Calculated properties

| crystal | functional | remark | defect formation energy at the boundary minus that of the same defect in bulk TiN [eV] |
|---|---|---|---|
| diffusion of the Ti vacancy along the Σ17 (410)[001] symmetric tilt grain boundary in rock-salt TiN | r2SCAN | not checked against measurements | -0.60 |